First-principles data

Compound	Space group	System	Theory	Substitutional energy [eV]
Zr4MnRh3	P4/mmm, no. 123	hafnium substitutional on zirconium (HfZr) (8-fold site), 1 out of 16	GGA-PBEsol	-0.2